Simulation summary

monoclinic NbTe2, Mg substituting for Nb (site 2 of 2), 1-in-9 replacement by vdW-DF2 (remark: doubtful: it includes the strain energy of another functional's geometry) -> substitution energy 0.16 eV